First-principles data

At the r2SCAN+rVV10 level, Sc4SbTe3 [P-3m1] shows an average volume per atom of 25.1 Å3/atom. At the r2SCAN+U level, UNiBa₂O₆ [#225] shows an average volume per atom of 14.6 Å3/atom.